Computed values

At the G0W0 from r²SCAN (with r²SCAN's spin-orbit coupling added) level, BaGe2O5 (C2/c) shows a calculated lowest direct G₀W₀ quasiparticle gap including SOC of 6.08 eV and a smallest vertical gap minus band gap by single-shot GW including spin-orbit effects of 0.00 eV.
According to G0W0 from r²SCAN (with r²SCAN's spin-orbit coupling added), Mg2SiSe4 (Pnma) has a calculated lowest direct G₀W₀ quasiparticle gap including SOC of 3.88 eV and a smallest vertical gap minus band gap by single-shot GW including spin-orbit effects of 0.00 eV.
According to G0W0 from r²SCAN (with r²SCAN's spin-orbit coupling added), ZnCdTeSe (R3m) has a calculated lowest direct G₀W₀ quasiparticle gap including SOC of 1.62 eV and a smallest vertical gap minus band gap by single-shot GW including spin-orbit effects of 0.00 eV.
According to G0W0 from r²SCAN (with r²SCAN's spin-orbit coupling added), SnGa4Sb2Se (I-42m) has a calculated lowest direct G₀W₀ quasiparticle gap including SOC of 0.49 eV and a smallest vertical gap minus band gap by single-shot GW including spin-orbit effects of 0.00 eV.
According to G0W0 from r²SCAN (with r²SCAN's spin-orbit coupling added), Pt2AgSe3 (P-3m1) has a calculated lowest direct G₀W₀ quasiparticle gap including SOC of 0.38 eV and a smallest vertical gap minus band gap by single-shot GW including spin-orbit effects of 0.18 eV.
At the G0W0 from r²SCAN (with r²SCAN's spin-orbit coupling added) level, GaMg2AgS4 (I-42m) shows a calculated lowest direct G₀W₀ quasiparticle gap including SOC of 3.81 eV and a smallest vertical gap minus band gap by single-shot GW including spin-orbit effects of 0.10 eV.
At the G0W0 from r²SCAN (with r²SCAN's spin-orbit coupling added) level, AsS2 (C2/m) shows a calculated lowest direct G₀W₀ quasiparticle gap including SOC of 1.93 eV and a smallest vertical gap minus band gap by single-shot GW including spin-orbit effects of 0.29 eV.
At the G0W0 from r²SCAN level, MgO (F-43m) shows a calculated lowest direct G₀W₀ quasiparticle gap including SOC of 6.62 eV and a smallest vertical gap minus band gap by single-shot GW including spin-orbit effects of 0.00 eV.
According to G0W0 from r²SCAN, zinc-blende BP has a calculated lowest direct G₀W₀ quasiparticle gap including SOC of 4.52 eV and a smallest vertical gap minus band gap by single-shot GW including spin-orbit effects of 2.37 eV.